Simulation summary

| formula | space group | case | functional | remark | result |
|---|---|---|---|---|---|
| GaAlS2Se | Cm | +1% biaxial strain in the (100) plane | HSE12 | - | calculated band gap 3.3 eV |
| GaAl₄NAs₄ | No. 82 | - | r²SCAN | without LO-TO splitting | top optical phonon 575 cm-1 |